Simulation summary

When ThTeF2 in Pmmn is calculated with r2SCAN, the calculated band gap Eg is 1.66 eV.

When BaTiS4 in C2/c (biaxial ε∥ = +2%, (100) plane) is calculated with PBEsol (remark: doubtful), the hole effective mass (harmonic mean over directions) is 0.989 mₑ.